Simulation summary

1. zirconium oxysulfide (ZrOS) (space group No. 115): MACE-MPA-0 (machine-learned potential) (remark: without LO-TO splitting) ω_max(Γ) 439 cm-1
2. Cd2GeSiO6 (space group No. 146), under uniaxial strain of +2.4% in the [0001] direction, other dimensions fixed: PBEsol (remark: without LO-TO splitting) ω_max(Γ) 698 cm-1